First-principles data

r²SCAN predicts that an O atom (bonded to 3 In and 1 Zn; 2.90 Å from the defect) at interstitial H (charge -1; as a hydroxyl; nearest metals Zn at 2.4 Å, Ga at 2.4 Å, In at 2.6 Å, In at 2.8 Å and Zn at 3.0 Å) in a-InGaZnO (In:Ga:Zn = 2:1:3) (remark: such values missed their lab check; a learned potential made the glass; metals trap two of the electrons, and in HSE06 such forms are almost never as stable as charge +1) has a ¹⁷O quadrupolar coupling constant C_Q of 2.80 MHz and an asymmetry parameter of the nuclear quadrupole interaction of 0.57.
r²SCAN predicts that an O atom (of a hydroxyl; neighbours In at 2.24 Å (which has 6 O), In at 2.37 Å (6 O), In at 2.46 Å (6 O); H at 0.971 Å; 0.97 Å from the defect) at interstitial H (charge +1; as a hydroxyl; nearest metals In at 2.7 Å, Zn at 2.7 Å, In at 2.8 Å, In at 2.9 Å and In at 3.2 Å) in a-In-Zn-O (cation ratio In:Zn = 5:1) (remark: such values missed their lab check; a learned potential made the glass; includes a lasting rearrangement of the glass) has a ¹⁷O quadrupolar coupling constant C_Q of -6.77 MHz and an asymmetry parameter of the nuclear quadrupole interaction of 0.32.
LAK on r²SCAN geometries predicts that an O atom (bonded to 2 In and 2 Zn; 3.20 Å from the defect) at an O vacancy (charge 0; the missing O was bonded to 4 In; nearest metals In at 1.7 Å, In at 2.4 Å, In at 2.5 Å, In at 2.8 Å and Zn at 3.7 Å) in a-In-Zn-O (cation ratio In:Zn = 2:1) (remark: such values missed their lab check; a learned potential made the glass; includes a lasting rearrangement of the glass; the sign means little, as η is near 1) has a ¹⁷O quadrupolar coupling constant C_Q of -1.16 MHz.
r²SCAN gives an O atom (bonded to 1 In and 3 Zn; 4.00 Å from the defect) at interstitial H (charge -1; as a hydroxyl; nearest metals Zn at 2.3 Å, Zn at 2.5 Å, Zn at 2.5 Å, Zn at 2.5 Å and In at 2.8 Å) in amorphous In-Zn oxide (In:Zn = 1:5) (remark: such values missed their lab check; a learned potential made the glass; it may ionize in a larger cell; metals trap two of the electrons, and in HSE06 such forms are almost never as stable as charge +1; includes a lasting rearrangement of the glass) a ¹⁷O quadrupolar coupling constant C_Q of -1.85 MHz and an asymmetry parameter of the nuclear quadrupole interaction of 0.76.
LAK on r²SCAN geometries gives an O atom (bonded to 3 Ga; 2.88 Å from the defect) at interstitial H (charge +1; as a hydroxyl; nearest metals Ga at 2.3 Å, Ga at 2.4 Å, Ga at 2.7 Å, Ga at 2.7 Å and Ga at 3.0 Å) in non-crystalline Ga2O3 (remark: such values missed their lab check; a learned potential made the glass) a ¹⁷O quadrupolar coupling constant C_Q of 4.89 MHz.
HSE06 on r²SCAN geometries gives an O atom (bonded to 3 In and 1 Zn; 3.06 Å from the defect) at two interstitial H from a split H2 (charge 0; as one H on metal and a hydroxyl; the metals nearest to either H are Zn at 1.6 Å, Zn at 2.4 Å, Zn at 2.4 Å, Zn at 2.5 Å and In at 2.6 Å) in a-In-Zn-O (cation ratio In:Zn = 1:2) (remark: such values missed their lab check; a learned potential made the glass) a ¹⁷O quadrupolar coupling constant C_Q of 2.77 MHz.
r²SCAN with semicore states predicts that an O atom (bonded to 2 Ga and 1 Zn at 1.82 to 1.94 Å) in a-Ga-Zn-O (cation ratio Ga:Zn = 1:1) (pristine, quenched model 8) (remark: such values missed their lab check; a learned potential made the glass) has a ¹⁷O quadrupolar coupling constant C_Q of 5.54 MHz.
r²SCAN predicts that an O atom (bonded to 3 In; 3.08 Å from the defect) at an O vacancy (charge 0; the missing O was bonded to 2 In and 2 Zn; nearest metals In at 1.7 Å, Zn at 1.7 Å, In at 2.4 Å, Zn at 2.7 Å and Zn at 3.1 Å) in amorphous In-Ga-Zn oxide (In:Ga:Zn = 5:1:6) (remark: such values missed their lab check; a learned potential made the glass) has a ¹⁷O quadrupolar coupling constant C_Q of 4.47 MHz and an asymmetry parameter of the nuclear quadrupole interaction of 0.18.